Computed values

- chalcopyrite InCuTe₂: r²SCAN lowest zone-center optical phonon frequency (negative if imaginary) 51.25 cm^-1
- tetragonal Ni₂HfSi₃ in P-4m2: r²SCAN lowest zone-center optical phonon frequency (negative if imaginary) 120.8 cm^-1
- rhombohedral ZrLi₂Cl₆ in R-3: r2SCAN+D3(BJ) lowest zone-center optical phonon frequency (negative if imaginary) 95.08 cm^-1
- rhombohedral ordered In₀.₂₅Ga₀.₇₅P₀.₇₅As₀.₂₅ in R3m, on the lattice of InGa3P3Sb: PET-OMAD-S (machine-learned potential) lowest zone-center optical phonon frequency (negative if imaginary) 47.21 cm^-1
- MnP-type WP in Pnma, -2% biaxial strain in the (010) plane: GGA-PBEsol lowest zone-center optical phonon frequency (negative if imaginary) 133.8 cm^-1
- Cu5Al in Cmmm: GGA-PBEsol lowest zone-center optical phonon frequency (negative if imaginary) 157.6 cm^-1
- monoclinic GaAgSeTe in Cc, at 3 GPa: MACE-MPA-0 (machine-learned potential) lowest zone-center optical phonon frequency (negative if imaginary) 22.26 cm^-1
- RbCdGaBr6 in P312: PET-OMAD-S (machine-learned potential) lowest zone-center optical phonon frequency (negative if imaginary) 27.81 cm^-1
- tetragonal AuPtPd₂ in P4/mmm: PBEsol+SOC lowest zone-center optical phonon frequency (negative if imaginary) 77.46 cm^-1
- cubic WCaRaBaO₆ in F-43m: PET-MAD-S 1.6 (machine-learned potential) lowest zone-center optical phonon frequency (negative if imaginary) 31.44 cm^-1
- NiAg3In2 in P-3m1: PET-OMat-S (machine-learned potential) lowest zone-center optical phonon frequency (negative if imaginary) 57.03 cm^-1
- orthorhombic Zn₃PdIr₂ in Cmmm: SevenNet-0 (machine-learned potential) lowest zone-center optical phonon frequency (negative if imaginary) 38.46 cm^-1
- α-PbO2 in Pbcn, -1% uniaxial strain along [100]: r²SCAN lowest zone-center optical phonon frequency (negative if imaginary) 82.94 cm^-1
- monoclinic CsO₂F₂ in C2/m, on the lattice of RbO2F2: GGA-PBEsol lowest zone-center optical phonon frequency (negative if imaginary) -78.71 cm^-1
- tetragonal In₂CoSc₃ in P4/mmm, +1.2% biaxial strain in the (110) plane: GGA-PBEsol lowest zone-center optical phonon frequency (negative if imaginary) 70.59 cm^-1
- rhombohedral WBaF₆ in R-3m: PET-MAD-S 1.6 (machine-learned potential) lowest zone-center optical phonon frequency (negative if imaginary) -39.79 cm^-1